Simulation summary

Formula & Symmetry & Theory & c-axis CTE at 300 K (r2SCAN) [×10⁻⁶ K⁻¹] \\
\hline
Hf2B2N & R-3m & r²SCAN, quasi-harmonic to first order & 6.1 \\
BeGa2O4 & I-42d & r²SCAN, quasi-harmonic to first order & 3.2 \\
Sr4Dy2NiAl2O11 & C2/m & r²SCAN, quasi-harmonic to first order & 9.1 \\
Zn3GeP2Se2 & P-4m2 & r²SCAN+rVV10, quasi-harmonic to first order & 7.5 \\
BeB2S4 & I-4 & r²SCAN, quasi-harmonic to first order & 3.4 \\
monoclinic AlNbO4 & C2/m & r²SCAN, quasi-harmonic to first order & 4.8 \\